First-principles data

Hf2Ta4Rh7GeSb5Te [P1], interstitial He / r2SCAN meta-GGA (remark: in a cell of 20 atoms) / single-atom helium binding energy in the host: -0.62 eV / ΔV$_{rel}$(He_i): 2.8 Å³
trigonal Ca$_2$Ta$_6$C$_7$ [P$\bar{3}$m1, No. 164], $\mathrm{He_{i}}$ / r2SCAN meta-GGA / single-atom helium binding energy in the host: -1.24 eV / ΔV$_{rel}$(He_i): 5.1 Å³ / total magnetic moment of the cell with one extra He atom relative to the pristine cell: 0.00 μ_B
MAX-phase Hf$_2$AlC, $\mathrm{He_{i}}$ / r2SCAN meta-GGA / single-atom helium binding energy in the host: -1.81 eV / ΔV$_{rel}$(He_i): 4.7 Å³ / total magnetic moment of the cell with one extra He atom relative to the pristine cell: 0.00 μ_B
hexagonal Zr$_5$Sn$_3$C [P6$_3$/mcm, No. 193], $\mathrm{He_{i}}$ / r2SCAN meta-GGA (remark: in a cell of 18 atoms) / single-atom helium binding energy in the host: -2.73 eV / ΔV$_{rel}$(He_i): 7.2 Å³
monoclinic GeNb$_2$O$_7$ [C2, No. 5], $\mathrm{He_{i}}$ / r2SCAN meta-GGA / single-atom helium binding energy in the host: -0.88 eV / ΔV$_{rel}$(He_i): 5.3 Å³ / total magnetic moment of the cell with one extra He atom relative to the pristine cell: 0.00 μ_B
orthorhombic YbIr$_3$Ge$_2$ [Imma, No. 74], $\mathrm{He_{i}}$ / r2SCAN meta-GGA / single-atom helium binding energy in the host: -1.42 eV / ΔV$_{rel}$(He_i): 3.6 Å³ / total magnetic moment of the cell with one extra He atom relative to the pristine cell: 0.13 μ_B
tetragonal yttrium oxytungstate [P4$_2$/mnm, No. 136], $\mathrm{He_{i}}$ / r2SCAN meta-GGA / single-atom helium binding energy in the host: -0.70 eV / ΔV$_{rel}$(He_i): -16.4 Å³ / total magnetic moment of the cell with one extra He atom relative to the pristine cell: 0.00 μ_B
hexagonal Nb$_3$AsS$_3$ [P6$_3$/m, No. 176], $\mathrm{He_{i}}$ / r2SCAN meta-GGA / single-atom helium binding energy in the host: -0.02 eV / ΔV$_{rel}$(He_i): 0.3 Å³ / total magnetic moment of the cell with one extra He atom relative to the pristine cell: 0.00 μ_B
Zr2TiN3 [Immm], interstitial He / r2SCAN meta-GGA (remark: in a cell of 12 atoms) / single-atom helium binding energy in the host: -3.78 eV / ΔV$_{rel}$(He_i): 7.5 Å³
Lu2(CN2)3 [C2/m], interstitial He / r2SCAN meta-GGA / single-atom helium binding energy in the host: -0.63 eV / ΔV$_{rel}$(He_i): 2.5 Å³ / total magnetic moment of the cell with one extra He atom relative to the pristine cell: 0.00 μ_B
U3Rh4P4 [Immm], interstitial He / r2SCAN meta-GGA / single-atom helium binding energy in the host: -2.84 eV / ΔV$_{rel}$(He_i): 7.2 Å³ / total magnetic moment of the cell with one extra He atom relative to the pristine cell: 0.89 μ_B
CaNi7Al8 [R3m], interstitial He / r2SCAN meta-GGA (remark: in a cell of 48 atoms) / single-atom helium binding energy in the host: -0.66 eV / ΔV$_{rel}$(He_i): 2.4 Å³
tetragonal In$_2$IrO$_6$ [P4$_2$/mnm, No. 136], $\mathrm{He_{i}}$ / r2SCAN meta-GGA / single-atom helium binding energy in the host: -1.17 eV / ΔV$_{rel}$(He_i): 0.7 Å³ / total magnetic moment of the cell with one extra He atom relative to the pristine cell: 0.00 μ_B
trigonal ZrTi$_3$C$_2$ [P$\bar{3}$m1, No. 164], $\mathrm{He_{i}}$ / r2SCAN meta-GGA / single-atom helium binding energy in the host: -1.75 eV / ΔV$_{rel}$(He_i): 3.9 Å³ / total magnetic moment of the cell with one extra He atom relative to the pristine cell: 0.84 μ_B
NiP2 [Pnnm], interstitial He / r2SCAN meta-GGA / single-atom helium binding energy in the host: -2.84 eV / ΔV$_{rel}$(He_i): 6.2 Å³ / total magnetic moment of the cell with one extra He atom relative to the pristine cell: 0.00 μ_B
Sc2CSe [P63/mmc], interstitial He / r2SCAN meta-GGA / single-atom helium binding energy in the host: -2.22 eV / ΔV$_{rel}$(He_i): 5.7 Å³ / total magnetic moment of the cell with one extra He atom relative to the pristine cell: 0.00 μ_B